isolated neutral Tc–Pb atom pair, zero of energy at infinitely separated atoms, lowest electronic state obtained by scalar-relativistic ωB97M-V (remark: not checked against measurements; lacks spin-orbit coupling, which matters here) => interatomic potential at 1.1 Å 191.8 eV, interatomic potential at 1.2 Å 126.8 eV, interatomic potential at 1.3 Å 84.38 eV, interatomic potential at 1.4 Å 56.25 eV, interatomic potential at 1.5 Å 37.47 eV, interatomic potential at 1.6 Å 24.69 eV
isolated neutral Rb–Hg atom pair, zero of energy at infinitely separated atoms, lowest electronic state obtained by scalar-relativistic CCSD(T) (remark: not checked against measurements) => interatomic potential at 0.5 Å 3485.1 eV, interatomic potential at 0.6 Å 1883.4 eV, interatomic potential at 0.7 Å 1103.8 eV, interatomic potential at 0.8 Å 672.1 eV, interatomic potential at 0.9 Å 415.1 eV, interatomic potential at 1 Å 261.2 eV